Simulation summary

At the r²SCAN+U shifted to the HSE06 gap level, AgFe(SO4)2 [C2/m] shows a 589 nm refractive index along an indicatrix axis inclined at 7° to b of 1.85, a refractive index at 589 nm in a direction 11° from the a axis of 1.87 and a 589 nm refractive index for polarization 8° off the c-axis of 1.93.
According to r²SCAN shifted to the HSE06 gap, platinum diselenide [Pnma, orthorhombic] has an a-axis refractive index at 589 nm of 4.68, a RI at 589 nm (along b) of 5.17 and a refractive index along the c axis at 589 nm of 4.54.
According to r²SCAN+rVV10 shifted to the HSE06 gap, C10H20N4O4S [P-1, triclinic] has a refractive index at 589 nm in a direction 31° from the a axis of 1.56, a 589 nm refractive index for polarization 20° off the c-axis of 1.74 and a 589 nm refractive index along an indicatrix axis inclined at 40° to b of 1.82.
According to r²SCAN+U shifted to the HSE06 gap, vanadium(III) phosphate [Pnma, orthorhombic] has an a-axis refractive index at 589 nm of 1.84, a RI at 589 nm (along b) of 1.84 and a refractive index along the c axis at 589 nm of 1.89.
At the r²SCAN+U+rVV10 shifted to the HSE06 gap level, FeSb2O3Br2 [P-1, triclinic] shows a 589 nm refractive index for polarization 32° off the c-axis of 2.15, a 589 nm refractive index along an indicatrix axis inclined at 22° to b of 2.29 and a refractive index at 589 nm in a direction 29° from the a axis of 2.46.
According to r²SCAN+U shifted to the HSE06 gap, CsNa2Fe3(P2O7)2Cl [C2/c, monoclinic] has a refractive index along the c axis at 589 nm of 1.68, a n(589 nm) for E ⊥ bc of 1.70 and a RI at 589 nm (along b) of 1.71.
According to r²SCAN+rVV10 shifted to the HSE06 gap, BaSrPb2Br8 [Pmmm] has an a-axis refractive index at 589 nm of 2.13, a RI at 589 nm (along b) of 2.12 and a refractive index along the c axis at 589 nm of 2.13.
At the r²SCAN shifted to the HSE06 gap level, K2NdAcO4 [P2/m, monoclinic] shows a refractive index at 589 nm normal to the ab plane of 1.80, a RI at 589 nm (along b) of 1.89 and an a-axis refractive index at 589 nm of 1.89.